Simulation summary

r²SCAN+rVV10 gives the (10$\bar{1}$3) facet of Na$_7$Cd$_2$ in P$\bar{3}$m1 a work function of 2.7 eV.

r2SCAN gives the (112) facet of ZrPdSb in Pnma a work function of 4.4 eV.

r2SCAN gives the (151) surface of NbMoB in Cmcm a work function of 3.9 eV.

r2SCAN gives the (110) facet of Ti$_3$IrO in Cmcm a work function of 3.5 eV.

r2SCAN predicts that the (10$\bar{1}$7) facet of Sc$_2$Co$_3$Cu in R$\bar{3}$m has a work function of 3.7 eV.

r2SCAN gives the (11-22) surface of BiMn2O6 in P-31m a work function of 6.4 eV.

r2SCAN predicts that the (112) facet of Ta$_3$W in Immm has a work function of 4.8 eV.

r2SCAN predicts that the (121) surface of CaZn2 in Imma has a work function of 3.3 eV.